Calculated properties

Hf2N (Pnnm), (010) surface, 13.6 Å film / r2SCAN+D3(BJ)+SOC / calculated bandgap 0.00 eV
rhombohedral Ag1 La1 O2 (R-3m, #166) / HSE06 / stiffness matrix element C44 10.16 GPa / Poisson's ratio from the Hill-averaged bulk and shear moduli 0.376